According to r²SCAN, a Nb1 O4 Ti1(010) slab (Cmmm) (film thickness 10.2 Å) has a density of states within about 0.2 eV of the Fermi energy of 0.589 states/eV per atom. According to r²SCAN, a Mo1 W1(010) slab (Cmmm) (film thickness 13.5 Å) has a density of states within about 0.2 eV of the Fermi energy of 0.632 states/eV per atom. At the r2SCAN+D3(BJ) level, Cl1 O1 Ti1 (Pmmn) shows a density of states within about 0.2 eV of the Fermi energy of 0.519 states/eV per atom. At the GGA-PBEsol level, a (100)-cut slab of Ir1 O2 (roughly 9 Å in thickness, outermost O sites occupied by Se) shows a density of states within about 0.2 eV of the Fermi energy of 0.641 states/eV per atom. According to GGA-PBEsol, a Mn1 Zn1(110) slab (Pm-3m) (film thickness 4.2 Å) has a density of states within about 0.2 eV of the Fermi energy of 1.371 states/eV per atom and a largest local magnetic moment (spin contribution) of 3.002 Bohr magnetons. At the DFT-LDA level, a Ge1 Pb1(110) slab (F-43m) (film thickness 6.8 Å) shows a density of states within about 0.2 eV of the Fermi energy of 0.388 states/eV per atom. At the GGA-PBE level, an Au2 Cu1 Pt3(100) slab (C2/m) (film thickness 17.3 Å) shows a density of states within about 0.2 eV of the Fermi energy of 0.623 states/eV per atom. According to r²SCAN, FeTi2S4 (C2/m) has a density of states within about 0.2 eV of the Fermi energy of 0.482 states/eV per atom. At the r²SCAN level, a Ge2 Ta1(0001) slab (P6_222) (film thickness 4.5 Å) shows a density of states within about 0.2 eV of the Fermi energy of 0.574 states/eV per atom. According to GGA-PBEsol, a Cu1 Se1(10-10) slab (P6_3/mmc) (film thickness 10.1 Å) has a density of states within about 0.2 eV of the Fermi energy of 0.771 states/eV per atom. At the GGA-PBE level, an O2 Ti3(10-11) slab (R-3c) (film thickness 6.3 Å) shows a density of states within about 0.2 eV of the Fermi energy of 0.723 states/eV per atom. At the GGA-PBEsol level, Al1 Co2 Ti1 (P4/mmm) shows a density of states within about 0.2 eV of the Fermi energy of 0.690 states/eV per atom and an average electron speed at the Fermi level of 2.824 10⁵ m/s.